crystal	space group	method	result
Ag2BiScSe4	P2/m	r2SCAN meta-GGA	elastic stiffness C44 30.6 GPa; elastic stiffness C55 16.8 GPa; elastic stiffness C66 13.0 GPa; elastic stiffness C15 2.3 GPa; elastic stiffness C25 4.5 GPa; elastic stiffness C35 -10.9 GPa
Ti2TaVC4	P2/m	r2SCAN meta-GGA	elastic stiffness C44 223 GPa; elastic stiffness C55 222 GPa; elastic stiffness C66 216 GPa; elastic stiffness C15 -14.2 GPa; elastic stiffness C25 19.4 GPa; elastic stiffness C35 4.5 GPa
TmCoGe	Pnma	r2SCAN meta-GGA	elastic stiffness C11 194 GPa; elastic stiffness C12 42.0 GPa; elastic stiffness C13 61.5 GPa; elastic stiffness C22 217 GPa; elastic stiffness C23 80.4 GPa; elastic stiffness C33 156 GPa
PbCl4	C2/c	r2SCAN+rVV10	elastic stiffness C11 18.8 GPa; elastic stiffness C12 7.2 GPa; elastic stiffness C13 4.4 GPa; elastic stiffness C22 13.5 GPa; elastic stiffness C23 7.5 GPa; elastic stiffness C33 17.3 GPa
Ca6MgGa	I4/mmm	r2SCAN meta-GGA	elastic stiffness C11 40.6 GPa; elastic stiffness C12 9.6 GPa; elastic stiffness C13 18.7 GPa; elastic stiffness C33 31.8 GPa; elastic stiffness C44 21.6 GPa; elastic stiffness C66 19.0 GPa
Ti4Rh5Al	P4/mmm	r2SCAN meta-GGA	elastic stiffness C11 293 GPa; elastic stiffness C12 144 GPa; elastic stiffness C13 177 GPa; elastic stiffness C33 273 GPa; elastic stiffness C44 68.9 GPa; elastic stiffness C66 66.4 GPa
Sc4RhAl12	Im-3m	r2SCAN meta-GGA	elastic stiffness C11 191 GPa; elastic stiffness C12 53.4 GPa; elastic stiffness C44 67.7 GPa
C6H18N2O10Te2V2	P21/c	r2SCAN+U+rVV10	elastic stiffness C11 55.5 GPa; elastic stiffness C12 27.3 GPa; elastic stiffness C13 19.3 GPa; elastic stiffness C22 32.0 GPa; elastic stiffness C23 11.2 GPa; elastic stiffness C33 53.6 GPa
Y4PdAu3	Pmm2	r2SCAN meta-GGA	elastic stiffness C11 108 GPa; elastic stiffness C12 70.4 GPa; elastic stiffness C13 67.4 GPa; elastic stiffness C22 128 GPa; elastic stiffness C23 81.3 GPa; elastic stiffness C33 138 GPa
Na5Ca2Al(PO4)4	Cc	r2SCAN meta-GGA	elastic stiffness C11 91.0 GPa; elastic stiffness C12 30.9 GPa; elastic stiffness C13 34.6 GPa; elastic stiffness C22 116 GPa; elastic stiffness C23 43.8 GPa; elastic stiffness C33 107 GPa
ScPt2	C2/m	r2SCAN meta-GGA	elastic stiffness C11 268 GPa; elastic stiffness C12 155 GPa; elastic stiffness C13 128 GPa; elastic stiffness C22 256 GPa; elastic stiffness C23 135 GPa; elastic stiffness C33 305 GPa
SrLaON	R3m	r2SCAN meta-GGA	elastic stiffness C11 190 GPa; elastic stiffness C12 71.9 GPa; elastic stiffness C13 60.5 GPa; elastic stiffness C33 170 GPa; elastic stiffness C44 47.3 GPa; elastic stiffness C14 -9.0 GPa